DFT results

Pb2TiMnO6 (P4/mmm) by SevenNet-l3i5 (machine-learned potential) → lowest optical phonon at the zone centre (negative if imaginary) -107.5 cm⁻¹